Computed values

SevenNet-0 (machine-learned potential) run on Cu2 Ga1 Zr1 (Fm-3m), [111] axis strained uniaxially by -1.5% finished: frequency of the lowest Γ-point optical mode (negative values denote imaginary frequencies) = 106.4 cm-1